Calculated properties

Crystal, Case, Method, Remark, Result
c-Si (Fd-3m) at a substitutional Al doping level of 2.3×10²⁰ cm⁻³ (atomic fraction 0.463%), "regularly spaced neutral dopants, constrained to the pristine r2SCAN cell, no SO coupling", LAK on r2SCAN geometries, not checked against measurements, "band velocity renormalization v/v_undoped at the Fermi surface (corrected for Brillouin-zone folding) 0.95; spectral weight of the band crossing EF after unfolding 87 %; Al band character at EF 2.3 %; projected weight of the undoped band on the atom to be replaced, at the Fermi surface 0.5 %"
"Ge-doped GaN (P63mc, 2.08% of Ga sites substituted, 9.2×10²⁰ cm⁻³)", "regularly spaced neutral dopants, constrained to the pristine r2SCAN cell, no SO coupling", HSE06 on r2SCAN geometries, not checked against measurements, "band velocity renormalization v/v_undoped at the Fermi surface (corrected for Brillouin-zone folding) 1.02; spectral weight of the band crossing EF after unfolding 97 %; Ge band character at EF 2.0 %; projected weight of the undoped band on the atom to be replaced, at the Fermi surface 0.7 %"
4H-SiC (P63mc) with As on 1.56% of the C sites (7.6×10²⁰ cm⁻³), "periodic array of neutral dopants, site beside 4 Si (hexagonal), at the undoped r2SCAN lattice, site symmetry 3m, no spin-orbit coupling", TASK on r2SCAN geometries, "not checked against measurements; another form is close in energy, and other methods may prefer it", "band velocity renormalization v/v_undoped at the Fermi surface (corrected for Brillouin-zone folding) 1.02; spectral weight of the band crossing EF after unfolding 97 %; As band character at EF 1.8 %; projected weight of the undoped band on the atom to be replaced, at the Fermi surface 0.3 %"
InAs (F-43m) with Bi on 6.25% of the As sites (1.1×10²¹ cm⁻³), "periodic array of neutral dopants, at the undoped r2SCAN+rVV10 lattice, no spin-orbit coupling", TASK on r2SCAN geometries, not checked against measurements, "ratio of doped to pristine conduction band velocity where EF would lie with one electron per dopant, corrected for the array's zone folding 1.01; spectral weight of the unfolded conduction band at the level corresponding to one electron per dopant 96 %; Bi character of the conduction band at the Fermi level corresponding to one electron per dopant 2.5 %; projected weight of the undoped conduction band on the atom to be replaced, at the level one electron per dopant would reach 3.1 %"
4H-SiC (P63mc) with P on 0.781% of the Si sites (3.8×10²⁰ cm⁻³), "periodic array of neutral dopants, site beside 4 C (quasi-cubic), at the undoped r2SCAN lattice, site symmetry 3m, no spin-orbit coupling", TASK on r2SCAN geometries, "not checked against measurements; another form is close in energy, and other methods may prefer it", "band velocity renormalization v/v_undoped at the Fermi surface (corrected for Brillouin-zone folding) 1; spectral weight of the band crossing EF after unfolding 89 %; P band character at EF 2.2 %; projected weight of the undoped band on the atom to be replaced, at the Fermi surface 0.4 %"
GaAs (F-43m) at 6.25% Sn occupancy of the Ga site (1.4×10²¹ Sn atoms per cm³), "regularly spaced neutral dopants, constrained to the pristine r2SCAN cell, no SO coupling", r2SCAN meta-GGA, not checked against measurements, "band velocity renormalization v/v_undoped at the Fermi surface (corrected for Brillouin-zone folding) 0.99; spectral weight of the band crossing EF after unfolding 85 %; Sn band character at EF 12 %; projected weight of the undoped band on the atom to be replaced, at the Fermi surface 3.9 %"
"Y-doped ZnO (P63mc, 2.78% of Zn sites substituted, 1.2×10²¹ cm⁻³)", "regularly spaced neutral dopants, constrained to the pristine r2SCAN cell, no SO coupling", r2SCAN meta-GGA, not checked against measurements, "band velocity renormalization v/v_undoped at the Fermi surface (corrected for Brillouin-zone folding) 1; spectral weight of the band crossing EF after unfolding 97 %; Y band character at EF 1.4 %; projected weight of the undoped band on the atom to be replaced, at the Fermi surface 1.2 %"
SnO2 (P42/mnm) with Ge on 4.17% of the Sn sites (1.1×10²¹ cm⁻³), "periodic array of neutral dopants, at the undoped r2SCAN lattice, no spin-orbit coupling", HSE06 on r2SCAN geometries, not checked against measurements, "ratio of doped to pristine conduction band velocity where EF would lie with one electron per dopant, corrected for the array's zone folding 1.01; spectral weight of the unfolded conduction band at the level corresponding to one electron per dopant 99 %; Ge character of the conduction band at the Fermi level corresponding to one electron per dopant 2.4 %; projected weight of the undoped conduction band on the atom to be replaced, at the level one electron per dopant would reach 2.3 %"
P-4m2 Si₃Ge with 3.8×10²⁰ In atoms/cm³ occupying 1.04% of the Si positions, "ordered alloy, periodic array of neutral dopants, site beside 2 Si and 2 Ge, at the undoped r2SCAN lattice, site symmetry mm2, no spin-orbit coupling", LAK on r2SCAN geometries, "not checked against measurements; another form is close in energy, and other methods may prefer it; the mass is rough, as the band is strongly mixed", band velocity renormalization v/v_undoped at the Fermi surface (corrected for Brillouin-zone folding) 0.88
heavily Ga-doped 4H-SiC (P6_3mc) with 2.08% substitution on the Si sublattice (1.0×10²¹ cm⁻³), "uncharged dopants in a regular array, each on a hexagonal site next to 4 carbon atoms, r2SCAN lattice as before doping, 3m symmetry at the dopant, SOC ignored", TASK on r2SCAN geometries, "not checked against measurements; another form is close in energy, and other methods may prefer it", "band velocity renormalization v/v_undoped at the Fermi surface (corrected for Brillouin-zone folding) 0.90; spectral weight of the band crossing EF after unfolding 85 %; Ga band character at EF 3.8 %; projected weight of the undoped band on the atom to be replaced, at the Fermi surface 0.5 %"
heavily Ga-doped 4H-SiC (P6_3mc) with 2.08% substitution on the C sublattice (1.0×10²¹ cm⁻³), "uncharged dopants in a regular array, each on a hexagonal site next to 4 silicon atoms, r2SCAN lattice as before doping, 3m symmetry at the dopant, SOC ignored", TASK on r2SCAN geometries, "not checked against measurements; another form is close in energy, and other methods may prefer it", "band velocity relative to the undoped band's (corrected for the array's band folding, valence band, at the level that one hole per dopant would reach) 0.77; spectral weight retained by the unfolded valence band at the level one hole per dopant would reach 72 %; share of the band on Ga (valence band, at the level that one hole per dopant would reach) 1.2 %; share of the band on the replaced atom before doping (valence band, at the level that one hole per dopant would reach) 1.6 %"
tin-doped 3C-SiC (F-43m) with [Sn_C] = 7.6×10²⁰ cm⁻³ (1.56% of that sublattice), "regularly spaced neutral dopants, constrained to the pristine r2SCAN cell, no SO coupling", LAK on r2SCAN geometries, not checked against measurements, "ratio of doped to pristine conduction band velocity where EF would lie with one electron per dopant, corrected for the array's zone folding 1.01; spectral weight of the unfolded conduction band at the level corresponding to one electron per dopant 88 %; Sn character of the conduction band at the Fermi level corresponding to one electron per dopant 3.0 %; projected weight of the undoped conduction band on the atom to be replaced, at the level one electron per dopant would reach 0.4 %"
InGaZnO4 (R3m) with Zr on 25% of the Zn sites (3.1×10²¹ cm⁻³), "crystal with Ga and Zn in separate layers, periodic array of neutral dopants, at the undoped r2SCAN lattice, no spin-orbit coupling", LAK on r2SCAN geometries, not checked against measurements, "band velocity renormalization v/v_undoped at the Fermi surface (corrected for Brillouin-zone folding) 0.93; spectral weight of the band crossing EF after unfolding 84 %; Zr band character at EF 6.5 %; projected weight of the undoped band on the atom to be replaced, at the Fermi surface 2.0 %"
GaAs (F-43m) with Te replacing 3.7% of the As atoms (8.1×10²⁰ cm⁻³), "regularly spaced neutral dopants, constrained to the pristine r2SCAN cell, no SO coupling", LAK on r2SCAN geometries, not checked against measurements, "band velocity renormalization v/v_undoped at the Fermi surface (corrected for Brillouin-zone folding) 1; spectral weight of the band crossing EF after unfolding 98 %; Te band character at EF 3.0 %; projected weight of the undoped band on the atom to be replaced, at the Fermi surface 1.4 %"
"Zr-doped ZnO (P63mc, 2.08% of Zn sites substituted, 8.8×10²⁰ cm⁻³)", "regularly spaced neutral dopants, constrained to the pristine r2SCAN cell, no SO coupling", LAK on r2SCAN geometries, not checked against measurements, "band velocity renormalization v/v_undoped at the Fermi surface (corrected for Brillouin-zone folding) 0.98; spectral weight of the band crossing EF after unfolding 97 %; Zr band character at EF 0.9 %; projected weight of the undoped band on the atom to be replaced, at the Fermi surface 0.9 %"
P-4m2 Si₃Ge with 2.5×10²⁰ C atoms/cm³ occupying 0.694% of the Si positions, "ordered alloy, periodic array of neutral dopants, site beside 4 Si, at the undoped r2SCAN lattice, site symmetry -42m, no spin-orbit coupling", LAK on r2SCAN geometries, "not checked against measurements; another form is close in energy, and other methods may prefer it", "ratio of doped to pristine conduction band velocity where EF would lie with one electron per dopant, corrected for the array's zone folding 1.01; spectral weight of the unfolded conduction band at the level corresponding to one electron per dopant 99 %; C character of the conduction band at the Fermi level corresponding to one electron per dopant 0.0 %; projected weight of the undoped conduction band on the atom to be replaced, at the level one electron per dopant would reach 0.3 %"